Calculated properties

r2SCAN+rVV10 run on orthorhombic Bi2O2S(110) on top of GaSe(0001) [P63/mmc] finished: interfacial work of separation = 0.254 J/m2, d_min (film–substrate) = 3.25 Å, interfacial dipole shift = -0.00222 eV
r2SCAN+rVV10 run on orthorhombic Ba2ZnSb2(110) on top of tetragonal Ca3BN3(100) finished: interfacial work of separation = 0.771 J/m2, d_min (film–substrate) = 2.59 Å, interfacial dipole shift = 0.729 eV